Computed values

Within r2SCAN, a sheet of NbSe5 (space group Cmcm) (1 layer) (remark: doubtful) is found to have an E_vac − E_F of 4.35 eV. orthorhombic Co6Al5Ge(010) (space group Cmmm, No. 65) (t_film = 6.0 Å) was studied in r2SCAN (remark: doubtful), where its E_vac − E_F equals 4.87 eV.